Fr2KCrCl6 (space group Fm-3m, no. 225)
functional: hybrid DFT (HSE06)
calculated least direct gap: 4.19 eV
calculated band gap with spin-orbit coupling: 4.15 eV

Rb2FeSe2 (space group Ibam)
functional: hybrid DFT (HSE06)
calculated least direct gap: 2.89 eV

MnSbO4 (space group Cmmm, no. 65)
functional: hybrid DFT (HSE06)
calculated least direct gap: 3.45 eV
calculated band gap with spin-orbit coupling: 3.36 eV

C12H20N12Na2NiO18 (space group P-1, no. 2)
functional: hybrid DFT (HSE06)
calculated least direct gap: 4.82 eV
calculated band gap with spin-orbit coupling: 4.79 eV

TlCuF2 (space group P2_1/m, no. 11)
functional: r2SCAN+rVV10
calculated least direct gap: 2.30 eV
calculated band gap with spin-orbit coupling: 2.14 eV

Na2Cr2AsS6 (space group C2/m)
functional: hybrid DFT (HSE06)
calculated least direct gap: 1.74 eV

NaAl(SO4)2 (space group C2/m, no. 12)
functional: hybrid DFT (HSE06)
calculated least direct gap: 8.05 eV
calculated band gap with spin-orbit coupling: 7.80 eV

ZrOSe (space group P4/nmm, no. 129)
functional: hybrid DFT (HSE06)
calculated least direct gap: 1.36 eV
calculated band gap with spin-orbit coupling: 1.20 eV
calculated least direct gap with spin-orbit coupling: 1.20 eV

Ag2PbP2O7 (space group P-1)
functional: hybrid DFT (HSE06)
calculated least direct gap: 4.16 eV
calculated band gap with spin-orbit coupling: 3.94 eV
calculated least direct gap with spin-orbit coupling: 4.10 eV

Cs2SrCd2O4 (space group C2/m, no. 12)
functional: hybrid DFT (HSE06)
calculated least direct gap: 2.84 eV
calculated band gap with spin-orbit coupling: 2.81 eV

C10H8N2O4 (space group P2_1, no. 4)
functional: hybrid DFT (HSE06)
calculated least direct gap: 3.68 eV
calculated band gap with spin-orbit coupling: 3.66 eV

C32H24N2O8Rh2 (space group C2/m, no. 12)
functional: r2SCAN+rVV10
calculated least direct gap: 1.66 eV

scheelite-type RaMoO4
functional: hybrid DFT (HSE06)
calculated least direct gap: 5.64 eV
calculated band gap with spin-orbit coupling: 5.61 eV
calculated least direct gap with spin-orbit coupling: 5.61 eV

Mg2ScPaN4 (space group P2/m, no. 10)
functional: hybrid DFT (HSE06)
calculated least direct gap: 3.18 eV
calculated band gap with spin-orbit coupling: 2.32 eV
calculated least direct gap with spin-orbit coupling: 3.17 eV

SrLa2TiN4 (space group Cmcm)
functional: hybrid DFT (HSE06)
calculated least direct gap: 2.12 eV
calculated band gap with spin-orbit coupling: 1.95 eV

Sr2RhF7 (space group P21/c)
functional: DFT (r2SCAN)
calculated least direct gap: 2.62 eV

PdRuCl6 (space group C2/m, no. 12)
functional: hybrid DFT (HSE06)
calculated least direct gap: 1.98 eV

Ca2Co3O8 (space group P-1, no. 2)
functional: hybrid DFT (HSE06)
calculated least direct gap: 2.74 eV

BaDy2Te4 (space group Pnma, no. 62)
functional: hybrid DFT (HSE06)
remark: 4f levels left out
calculated least direct gap: 1.34 eV
calculated band gap with spin-orbit coupling: 1.12 eV
calculated least direct gap with spin-orbit coupling: 1.12 eV

RbK2CuF8 (space group P2/m)
functional: hybrid DFT (HSE06)
calculated least direct gap: 2.27 eV

Cs2K3TlCl6 (space group C2/m, no. 12)
functional: hybrid DFT (HSE06)
calculated least direct gap: 5.29 eV
calculated band gap with spin-orbit coupling: 4.95 eV
calculated least direct gap with spin-orbit coupling: 4.97 eV

AgP4N7 (space group Pmn2_1, no. 31)
functional: hybrid DFT (HSE06)
calculated least direct gap: 4.69 eV
calculated band gap with spin-orbit coupling: 4.67 eV

NiCoMnF6 (space group P4_2nm, no. 102)
functional: hybrid DFT (HSE06)
calculated least direct gap: 4.86 eV

PaOBrCl (space group R3m, no. 160)
functional: hybrid DFT (HSE06)
calculated least direct gap: 2.22 eV